Calculated properties

optB88-vdW//rev-vdW-DF2 run on reaction HfHCpCl2* → HfHCpCl* + Cl* on Hf/N-terminated HfN(100) (remark: the same calculation in rev-vdW-DF2 missed its lab check) finished: barrier height from the adsorbed reactant to the transition state = 0.34 eV
RPBE//rev-vdW-DF2 run on surface step CH₂C* ⟶ CH₂* + C* on the silicon-terminated (112) facet of tetragonal MoSi₂ (remark: the surface itself rearranges; the saddle has no imaginary mode on a rigid slab) finished: barrier height from the adsorbed reactant to the transition state = 1.33 eV